Simulation summary

## HfSnSSe3, neutral sulfur antisite on the tin site in a sheet, supercell size: 24 atoms
PBEsol results
remark: doubtful
E_vac − E_CBM: 5.45 eV

## FeNiSe4 (C2/m, no. 12), isolated sheet, 1L
rMS-RPBEl results
net spin moment: 0.25 μ_B/atom

## TaNiGe (P-62m, no. 189), neutral tantalum antisite on the nickel site, supercell size: 27 atoms
PBEsol results
electronic DOS in a window of about ±0.4 eV centered on the Fermi energy: 0.585 states/eV per atom

## TiMnFeAl (F-43m, no. 216)
r²SCAN results
remark: doubtful
net spin moment: 0.94 μ_B/atom

## Ba2Sc2Au2TeSe5 (Pm, no. 6)
PBEsol results
remark: doubtful: the cell and its end members may not have kept one structure
excess enthalpy over a mechanical mixture of P21/m BaScAuTe3 and P21/m BaScAuSe3: 31.46 meV/atom

## RuCo2CuAl4 (I4/mmm, no. 139), (100) surface plane, t_film = 5.9 Å
HSE03 results
calculated electronic band gap: 0.00 eV

## Pt3Ag (R-3m, no. 166)
r²SCAN results
a-axis length: 2.766 Å
c: 28.35 Å
crystallographic density D_x: 18.38 g/cc
average distance from each atom to its closest neighbor: 2.766 Å
minimum interatomic distance: 2.766 Å

## cadmium tin phosphide chalcopyrite
GW (G₀W₀@r2SCAN) results
calculated largest gap near E_F: 0.893 eV
calculated energy gap between occupied and unoccupied states: 0.893 eV
experiment: band gap 1.17 eV (chalcopyrite)

## RbNbI6 (R-3)
TASK results
remark: doubtful
CBM effective mass: 1.30 m_0

## Ni8SnAs2 (P-1, no. 2)
WC results
electronic DOS in a window of about ±0.4 eV centered on the Fermi energy: 0.765 states/eV per atom

## Zn2Ge2SbAs3 (C2, no. 5)
HSE06 results
volume per atom: 24.0 Å3/atom

## Pd3Cu3Sn2 (Pmm2, no. 25), neutral copper antisite on the palladium site (site 2 of 2), supercell size: 32 atoms
r²SCAN results
electronic DOS in a window of about ±0.4 eV centered on the Fermi energy: 0.339 states/eV per atom

## InGaAlAs3 (P3m1), (11-20) surface, 6.2 Å film
SCAN results
calculated E_g^dir: 0.863 eV

## tin arsenide (SnAs), thin (10-10)-oriented layer, approximately 10 Å thick, with P on the outermost As sites
HSE06 results
electronic DOS in a window of about ±0.2 eV centered on the Fermi energy: 0.341 states/eV per atom

## Sn5As4P (I4/mmm), (100) surface, 4.0 Å film
HISS results
remark: doubtful
electronic DOS in a window of about ±0.2 eV centered on the Fermi energy: 0.290 states/eV per atom

## Mg4RhAu2Ag (R-3m, no. 166)
r²SCAN results
electronic DOS in a window of about ±0.4 eV centered on the Fermi energy: 0.312 states/eV per atom

## Nb4WC2N3 (P-6m2, no. 187), hafnium-on-tungsten substitution, 1 in every 4 substituted
SCAN+rVV10 results
electronic DOS in a window of about ±0.4 eV centered on the Fermi energy: 0.347 states/eV per atom

## NiCuZnAl (P4mm, no. 99), (110) surface plane, t_film = 6.1 Å
r²SCAN results
average distance from each atom to its closest neighbor: 2.446 Å
film thickness (nucleus to nucleus): 4.262 Å
minimum interatomic distance: 2.337 Å

## CoPd2 (Immm), (110) surface, 10.9 Å film
r²SCAN results
average distance from each atom to its closest neighbor: 2.608 Å
film thickness (nucleus to nucleus): 8.820 Å
minimum interatomic distance: 2.559 Å

## In4GaTe3Se2 (R3m, no. 160), (010) surface plane, t_film = 6.3 Å
r²SCAN results
work function: 4.35 eV

## La3PAs2 (Immm), (001) surface, 19.3 Å film
BEEF-vdW results
electronic DOS in a window of about ±0.2 eV centered on the Fermi energy: 0.227 states/eV per atom

## CdZnSSe (Pm, no. 6), (010) surface plane, t_film = 18.1 Å
PBEsol results
E_vac − E_VBM: 5.71 eV

## MgPt6Pd (Fm-3m, no. 225)
HSE06 results
electronic DOS in a window of about ±0.4 eV centered on the Fermi energy: 0.745 states/eV per atom

## Zr4N5 (I4/m, no. 87), (100) surface plane, t_film = 10.8 Å
r²SCAN results
work function: 2.26 eV

## Cu3AgCd2Ge2S2Te6 (P1)
r²SCAN results
excess enthalpy over a mechanical mixture of Cm Cu2CdGeSTe3 and Cm Ag2CdGeSTe3: 3.334 meV/atom

## Hf5BN4 (I4/m, no. 87)
PBEsol results
electronic DOS in a window of about ±0.4 eV centered on the Fermi energy: 0.249 states/eV per atom

## MoNi3 (P63/mmc, no. 194)
SevenNet-l3i5 (machine-learned potential) results
bulk modulus B_0: 227 GPa

## InNbO3, neutral missing indium atom in a sheet, supercell size: 30 atoms
HISS results
calculated energy gap between occupied and unoccupied states: 2.100 eV
total magnetic moment per cell: 1 μ_B

## Th4PNAs2O2 (Pm, no. 6)
PBEsol results
crystallographic density D_x: 9.086 g/cc
average distance from each atom to its closest neighbor: 2.530 Å
a-axis length: 6.911 Å
unit cell dimension b: 4.175 Å
c: 7.315 Å
conventional unit-cell parameter β: 90.06 degrees

## Mg2NiO3 (P-3m1, no. 164), (11-20) surface plane, t_film = 7.5 Å
HISS results
E_vac − E_CBM: 2.23 eV

## AuSn5Sb4 (I4/mmm, no. 139), neutral tin self-interstitial, 30-atom supercell, referenced to the pure elements
vdW-DF2 results
remark: doubtful: it includes the strain energy of another functional's geometry
ΔE_f: 2.71 eV

## ZrTiSn (I4/mmm, no. 139)
PBEsol results
remark: doubtful
net spin moment: 0.09 μ_B/atom